First-principles data

MACE-MPA-0 (machine-learned potential) gives NaAg2InCl6 (R3) an E_form of -1.1 eV per atom.
When ZnGeAs2 (I-42d) is measured, the formation enthalpy is -73.2 kJ/mol. r²SCAN predicts that ZnGeAs2 (P-4m2) has an E_form of -0.2 eV per atom.
MS-B86bl predicts that FeCo4Ga3 (Pmmm) (remark: doubtful: it includes the strain energy of another functional's geometry) has an E_form of -0.3 eV per atom.
MS2 predicts that TaW2S6 (Cm) (remark: doubtful: it includes the strain energy of another functional's geometry) has an E_form of -0.9 eV per atom.